- Hg₂Zn₃Se₃Te₂ (space group Cm): r2SCAN meta-GGA calculated smallest direct gap 0.392 eV
- C₅H₇N₃O₃ (space group P2₁/c), under 4 GPa: rVV10 calculated smallest direct gap 1.880 eV
- KPH (space group P1), uniaxially strained by +3% along [100]: r2SCAN meta-GGA (remark: doubtful: this method may have relaxed the cell to another structure than the given one) calculated smallest direct gap 2.381 eV
- Zr₂Hf₂PtSe₁₀ (space group P3m1): HSE12s calculated smallest direct gap 1.479 eV
- ZrTi₃Se₁₂ (space group Cm), uniaxially strained by +0.5% along [100]: HSE06+D3 calculated smallest direct gap 0.885 eV, energy relative to the unstrained cell 0.104 meV/atom, uniaxial stress, positive in tension 0.471 GPa
- Sr₂ZrHfO₆ (space group Fm-3m), with the lattice vectors of Sr₂ZrTiO₆: DFT (PBEsol) calculated smallest direct gap 3.640 eV
- silver orthophosphate (Ag₃PO₄) (space group P-43n), uniaxially strained by -0.8% along [001]: HSE06 hybrid DFT calculated smallest direct gap 1.923 eV, median energy of the optical transitions 10.62 eV, energy relative to the unstrained cell 0.205 meV/atom, uniaxial stress, positive in tension -0.464 GPa
- LiBrF₆ (space group R-3m): optB88-vdW calculated smallest direct gap 3.336 eV
- CdAlPTe (space group R3m): MS2 calculated smallest direct gap 0.856 eV
- PdS₆Br₂ (space group P-1), uniaxially strained by +1% along [001]: SOGGA11-X calculated smallest direct gap 4.024 eV
- Sn₄Se₃Te, 2D sheet, biaxial strain ε_∥ = +2.25%: GW (G₀W₀@r²SCAN) calculated smallest direct gap 2.318 eV
- Cd₂ZnTe₃ (space group P3m1): revPBE0 calculated smallest direct gap 2.416 eV